Computed values

a-InGaZnO (In:Ga:Zn = 10:1:1), In atom (bonded to 6 O; 3.99 Å from the defect) at an O vacancy (charge +2; the missing O was bonded to 2 In and 1 Zn; nearest metals In at 2.4 Å, Zn at 2.5 Å, In at 2.6 Å, In at 3.3 Å and In at 3.6 Å) | HSE06 on r²SCAN geometries (remark: such values missed their lab check, which had only other elements; a learned potential made the glass; the structure isn't a minimum in HSE06; includes a lasting rearrangement of the glass) | ¹¹⁵In C_Q 321 MHz
amorphous In-Ga oxide (In:Ga = 1:2), In atom (with a share of the trapped electrons; neighbours O at 2.17, 2.23, 2.32 and 2.55 Å; nearest metal In at 2.86 Å; 4.03 Å from the defect) at an O vacancy holding one H (charge -1; as H on metal; the missing O was bonded to 3 Ga; nearest metals Ga at 1.9 Å, Ga at 2.1 Å, Ga at 2.4 Å, Ga at 2.7 Å and Ga at 3.4 Å) | r²SCAN (remark: such values missed their lab check, which had only other elements; a learned potential made the glass; it may ionize in a larger cell; metals trap two of the electrons, and in HSE06 such forms are almost never as stable as charge +1) | ¹¹⁵In C_Q 158 MHz | ηQ 0.38
amorphous In-Zn-O with In:Zn = 5:1, In atom (bonded to 5 O; 3.26 Å from the defect) at interstitial H (charge -1; as H on metal; nearest metals In at 1.7 Å, In at 2.5 Å, In at 3.1 Å, In at 3.3 Å and In at 3.4 Å) | LAK on r²SCAN geometries (remark: such values missed their lab check, which had only other elements; a learned potential made the glass; usually not the lowest form at this charge; includes a lasting rearrangement of the glass) | ¹¹⁵In C_Q -203 MHz
amorphous In-Ga-O with In:Ga = 3:1, In atom (neighbours O at 2.01, 2.18, 2.19, 2.31 and 2.34 Å; H at 1.86 Å; nearest metal In at 3.12 Å; 1.86 Å from the defect) at an O vacancy holding one H (charge +1; as H on metal; the missing O was bonded to 3 In and 1 Ga; nearest metals In at 2.0 Å, In at 2.1 Å, Ga at 2.1 Å, In at 2.7 Å and Ga at 3.7 Å) | r²SCAN (remark: such values missed their lab check, which had only other elements; a learned potential made the glass) | ¹¹⁵In C_Q -279 MHz | ηQ 0.66
amorphous In-Ga oxide (In:Ga = 2:1), In atom (bonded to 6 O; 3.13 Å from the defect) at an O vacancy (charge 0; the missing O was bonded to 2 In and 1 Ga; nearest metals Ga at 1.6 Å, In at 2.0 Å, In at 2.6 Å, In at 3.1 Å and In at 3.4 Å) | LAK on r²SCAN geometries (remark: such values missed their lab check, which had only other elements; a learned potential made the glass) | ¹¹⁵In C_Q 256 MHz
a-InGaZnO (In:Ga:Zn = 3:2:1), In atom (bonded to 5 O and 1 H; to 6 O without the defect; 2.26 Å from the defect) at an O vacancy holding one H (charge +1; as H on metal; the missing O was bonded to 2 In, 1 Ga and 1 Zn; nearest metals Ga at 1.9 Å, Zn at 2.1 Å, In at 2.3 Å, In at 2.7 Å and In at 3.2 Å) | LAK on r²SCAN geometries (remark: such values missed their lab check, which had only other elements; a learned potential made the glass) | ¹¹⁵In C_Q 291 MHz
amorphous In-Zn oxide (In:Zn = 2:1), In atom (bonded to 4 O; 3.48 Å from the defect) at an O vacancy holding two H (charge +2; as one H on metal and a hydroxyl; the missing O was bonded to 4 In; nearest metals In at 1.9 Å, In at 2.4 Å, In at 2.5 Å, In at 2.9 Å and Zn at 3.5 Å) | HSE06 on r²SCAN geometries (remark: such values missed their lab check, which had only other elements; a learned potential made the glass) | ¹¹⁵In C_Q 384 MHz
a-InGaZnO (In:Ga:Zn = 2:3:1), In atom (bonded to 5 O at 2.10 to 2.20 Å), pristine, quenched model 7 | r²SCAN with semicore states (remark: such values missed their lab check, which had only other elements; a learned potential made the glass) | ¹¹⁵In C_Q 224 MHz